First-principles data

At the r2SCAN+rVV10 level, the reaction Si-O + HBr → Si-Br + H-O of one molecule with one Si-O bond in Si4O5N2 (amorphous) (in the product state for one 1.62 Å bond selected for its low-energy transition state, attacked Si coordinated to 2 O and 2 N, leaving O to 2 Si at 132° to that bond) (remark: a learned potential made the glass; the attacked bond doesn't fully break) shows a Bader charge on Si at the site of attack of 3.07 e, a Bader charge q(O) of the leaving atom of -1.58 e, a Bader charge of the molecule-derived Br of -0.68 e and a net Bader charge on the transferring H of 0.70 e. At the HSE06-D3(BJ)//r2SCAN+rVV10 level, the reaction Si-H* + Cu(hfac)(vtms) → Si-Cu(vtms)* + Hhfac (ligand exchange on a hydrogen-ended surface; vtms = vinyltrimethylsilane) on H-saturated Si(100)-2×1 (two H per dimer, one on each Si) (1.18 nm² supercell) (remark: crowded by its periodic images; its k-points omit Γ, so the gap may be too wide) shows a calculated HOMO–LUMO gap of the thin slab at the TS (including surface states) of 1.96 eV. At the PBEsol on rescaled r2SCAN geometries level, an added oxygen atom in amorphous Ta50N32O18 (mean across models, occupation ½ of the energetically most favourable site, ideal triplet O2 gas) (remark: not checked against measurements; the glass itself settled at a site, which makes this unsure; a most stable site has a host atom moved to another place, and a lower one may have been missed; a learned potential made the glass) shows a decadic logarithm of the 25 °C gas pressure in bars of -133.7, a decadic logarithm of the 100 °C gas pressure in bars of -104.9 and a decadic logarithm of the 400 °C gas pressure in bars of -53.9. According to r2SCAN+rVV10//rev-vdW-DF2, the reaction Ru(EtCp)(dmpd)* → Ru(EtCp)* + dmpd* on Ru(10-15) precovered with 5.9 NH per nm² (1.69 nm² cell, dmpd: 2,4-dimethylpentadienyl) (remark: the same calculation in rev-vdW-DF2 missed its lab check on clean surfaces' barriers; the layer rearranges into a higher form than its reference, and a lower one may exist; the search may have missed a lower arrangement of the layer; the clean surface was searched harder than the layer) has an ETS(covered) − ETS(clean), both relative to the gas phase of 2.85 eV.